Calculated properties

Rb₃Mo₂Cl₉ in P6₃/mmc by r2SCAN+rVV10 => ρ_calc 3.44 g/cm³, energy relative to competing phases -54 meV per atom, cohesive energy per atom 3.67 eV per atom
Ca₂GaSi in Amm2 by DFT-r2SCAN => ρ_calc 2.96 g/cm³, energy relative to competing phases -18 meV per atom, cohesive energy per atom 3.52 eV per atom, density of states at the Fermi level 0.28 per eV per atom
CrN2 in Fd-3m, no spin by DFT-r2SCAN => ρ_calc 2.16 g/cm³, cohesive energy per atom 4.19 eV per atom, density of states at the Fermi level 0.12 per eV per atom
Eu2Ir9B6 in P6/mmm by DFT-r2SCAN => ρ_calc 14.66 g/cm³, energy relative to competing phases -13 meV per atom, cohesive energy per atom 6.77 eV per atom, density of states at the Fermi level 0.63 per eV per atom